With r2SCAN, we obtain for Y2MnFeO6 (P21/c) a formation energy per atom of -2.91 eV/atom.
With r2SCAN+U, we obtain for the lithium rhenium oxide LiReO₄ (#43) a formation energy per atom of -2.08 eV/atom. When LiReO4 (phase not stated) is measured, the formation enthalpy is -253.4 kcal/mol (298 K).
Calculations on VNiB2 (Pnma) with r2SCAN yield a formation energy per atom of -0.56 eV/atom.
Calculations on HfRhBi (F-43m) with r2SCAN yield a formation energy per atom of -0.74 eV/atom.
Calculations on SrSiF₆ (#87) with PBE yield a formation energy per atom of -3.50 eV/atom.
With r2SCAN+rVV10, we obtain for AlB₃O₆ (#4) a formation energy per atom of -2.72 eV/atom.
Calculations on the lutetium gallium oxide LuGaO₃ (#148) with HSE06 yield a formation energy per atom of -2.72 eV/atom.
With r2SCAN, we obtain for Tl₄GeTe₃ (#140) (spin-unpolarized) a formation energy per atom of -0.22 eV/atom.
With r2SCAN+rVV10, we obtain for the gadolinium zinc iodide GdZnI₅ (#9) a formation energy per atom of -1.17 eV/atom.
Calculations on Rb2KYBr6 (P42/m) with r2SCAN+rVV10 yield a formation energy per atom of -2.10 eV/atom.
With r2SCAN, we obtain for the V-Ni-Be compound VNi₅Be₂ (#123) a formation energy per atom of -0.31 eV/atom.
Calculations on the rubidium gold sulfide RbAuS (#51) with r2SCAN yield a formation energy per atom of -0.85 eV/atom.
Calculations on the lead gallium chloride Pb₂GaCl₇ (#31) with r2SCAN+rVV10 yield a formation energy per atom of -1.42 eV/atom.
Calculations on the barium iron oxide Ba₄Fe₄O₉ (#10) with r2SCAN+U yield a formation energy per atom of -2.26 eV/atom.
With r2SCAN, we obtain for the potassium osmium tin hydride K₂OsSnH₆ (#156) a formation energy per atom of -0.14 eV/atom.
Calculations on Hf3Ir5Cu (P-62m) with r2SCAN yield a formation energy per atom of -0.65 eV/atom.
Calculations on the praseodymium aluminum chromium oxide Pr₂AlCrO₆ (#148) with r2SCAN yield a formation energy per atom of -3.33 eV/atom.
Calculations on the Ti-Fe-Rh compound Ti₄Fe₃Rh (#229) with PBE yield a formation energy per atom of -0.48 eV/atom.
With r2SCAN, we obtain for the zirconium cobalt silicide Zr₂CoSi₂ (#12) a formation energy per atom of -0.90 eV/atom.
Calculations on the W-Re-Os-Al compound WRe₃OsAl₅ (#99) with r2SCAN yield a formation energy per atom of -0.37 eV/atom.
Calculations on Tl2FePd3S6 (P-3m1) with r2SCAN yield a formation energy per atom of -0.47 eV/atom.
With r2SCAN, we obtain for Be₅CN₂ (#186) a formation energy per atom of -0.79 eV/atom.
With r2SCAN, we obtain for the barium rhodium oxide Ba₃RhO₅ (#71) a formation energy per atom of -2.28 eV/atom.
Calculations on the Th-Fe compound ThFe₂ (#227) with r2SCAN yield a formation energy per atom of 0.12 eV/atom.